K2CmF7 (space group C2/c) was studied in r2SCAN meta-GGA, where its other spins edge below the valence band top equals 0.21 eV and its other spins edge above the conduction band bottom equals 2.71 eV.
Rb3Np3ZrSe8 (space group R-3m) was studied in r2SCAN+rVV10, where its other spins edge below the valence band top equals 1.53 eV and its other spins edge above the conduction band bottom equals 0.31 eV.